DFT results

## ordered Si0.5Ge0.5 (space group Imm2), neutral silicon vacancy (site 3 of 5), 30 atoms per supercell
DFT (PBEsol) results
mean outward shift of the defect site's first shell of neighbours: -0.227 Å
largest shift of a host atom: 0.244 Å

## TiSn2S6 (space group P-3m1), neutral titanium vacancy, 36 atoms per supercell
PBE+D3(BJ) results
mean outward shift of the defect site's first shell of neighbours: -0.075 Å
largest shift of a host atom: 0.693 Å

## Bi2O2Se (space group I4/mmm), neutral selenium vacancy, 25 atoms per supercell
DFT (PBEsol) results
mean outward shift of the defect site's first shell of neighbours: 0.011 Å
largest shift of a host atom: 0.036 Å

## trigonal GeSb4Te7, neutral tellurium vacancy (site 3 of 4), 36 atoms per supercell
DFT (PBE) results
mean outward shift of the defect site's first shell of neighbours: -0.104 Å
largest shift of a host atom: 0.126 Å

## ordered Ga0.75Al0.25N (space group Cmm2), neutral aluminum vacancy, biaxially strained by +1% in the (110) plane, cell of 32 atoms
DFT-LDA results
mean outward shift of the defect site's first shell of neighbours: 0.239 Å
largest shift of a host atom: 0.256 Å

## 2H-CuAlO2, neutral aluminum vacancy, biaxially strained by -2.4% in the (0001) plane, cell of 32 atoms
DFT (PBE) results
mean outward shift of the defect site's first shell of neighbours: 0.120 Å
largest shift of a host atom: 0.120 Å

## Zn3SeTe2 (space group P3m1), neutral zinc vacancy (site 4 of 6), 36 atoms per supercell
r2SCAN meta-GGA results
mean outward shift of the defect site's first shell of neighbours: -0.181 Å
largest shift of a host atom: 0.216 Å

## ZrTaC2 (space group P4/mmm), neutral Zr-on-Ta antisite, 32-atom cell
DFT (PBE) results
mean outward shift of the defect site's first shell of neighbours: 0.049 Å
largest shift of a host atom: 0.055 Å

## YSc4N5 (space group C2/m), neutral scandium vacancy (site 1 of 2), 30 atoms per supercell
DFT (PBEsol) results
mean outward shift of the defect site's first shell of neighbours: 0.178 Å
largest shift of a host atom: 0.228 Å

## ordered Hf2.5Zr0.5AlN (space group Cm), neutral zirconium on the hafnium site (site 3 of 5), 30 atoms per supercell
DFT (PBEsol) results
mean outward shift of the defect site's first shell of neighbours: 0.022 Å
largest shift of a host atom: 0.022 Å

## SnBiSbSe4 (space group R3m), neutral Sn-on-Bi antisite, 28-atom cell
rev-vdW-DF2 results
mean outward shift of the defect site's first shell of neighbours: -0.005 Å
largest shift of a host atom: 0.108 Å

## BC2N (space group Pmm2), neutral nitrogen on the boron site, 32 atoms per supercell
DFT (PBEsol) results
mean outward shift of the defect site's first shell of neighbours: 0.092 Å
largest shift of a host atom: 0.176 Å

## Ga5AlP6 (space group P3m1), neutral gallium on the phosphorus site (site 2 of 6), 36 atoms per supercell
DFT (PBE) results
mean outward shift of the defect site's first shell of neighbours: 0.073 Å
largest shift of a host atom: 0.114 Å

## Ca3PI3 (space group Pm-3m), neutral iodine vacancy, 28 atoms per supercell
DFT (PBE) results
mean outward shift of the defect site's first shell of neighbours: -0.124 Å
largest shift of a host atom: 0.124 Å

## InBTeF4 (space group F-43m), neutral tellurium on the indium site, 28 atoms per supercell
DFT (PBE) results
mean outward shift of the defect site's first shell of neighbours: -0.015 Å
largest shift of a host atom: 0.076 Å

## hexagonal La2O2S (space group P-3m1), neutral O vacancy, 30-atom cell
DFT (PBEsol) results
mean outward shift of the defect site's first shell of neighbours: 0.099 Å
largest shift of a host atom: 0.100 Å

## HfVO4 (space group P21), neutral O vacancy (site 4 of 4), 24-atom cell
r2SCAN meta-GGA results
mean outward shift of the defect site's first shell of neighbours: 0.186 Å
largest shift of a host atom: 0.252 Å

## HfGe5N8 (space group I-4), neutral nitrogen vacancy (next to 3 Ge), 28 atoms per supercell
DFT (PBEsol) results
mean outward shift of the defect site's first shell of neighbours: -0.053 Å
largest shift of a host atom: 0.190 Å

## CaMnCoP2 (space group I-4m2), neutral cobalt on the manganese site, 25 atoms per supercell
DFT (PBEsol) results
mean outward shift of the defect site's first shell of neighbours: 0.034 Å
largest shift of a host atom: 0.035 Å

## ordered Ge0.75Si0.25 (space group R-3m), neutral silicon vacancy, 32 atoms per supercell
DFT (PBEsol) results
mean outward shift of the defect site's first shell of neighbours: -0.542 Å
largest shift of a host atom: 2.023 Å

## Zn3TeO6 (space group R3), neutral zinc vacancy (site 1 of 3), 40 atoms per supercell
r2SCAN meta-GGA results
mean outward shift of the defect site's first shell of neighbours: 0.131 Å
largest shift of a host atom: 0.244 Å

## ordered Zr0.75Ti1.25N (space group Amm2), neutral nitrogen vacancy (next to 4 Ti and 2 Zr), 24 atoms per supercell
DFT (PBEsol) results
mean outward shift of the defect site's first shell of neighbours: 0.054 Å
largest shift of a host atom: 0.124 Å

## Sn3STe2 (space group P-3m1), neutral tellurium on the sulfur site, 24 atoms per supercell
r2SCAN meta-GGA results
mean outward shift of the defect site's first shell of neighbours: 0.139 Å
largest shift of a host atom: 0.139 Å

## GaAl2As2Sb (space group P3m1), neutral aluminum on the antimony site, 24 atoms per supercell
r2SCAN meta-GGA results
mean outward shift of the defect site's first shell of neighbours: -0.041 Å
largest shift of a host atom: 0.103 Å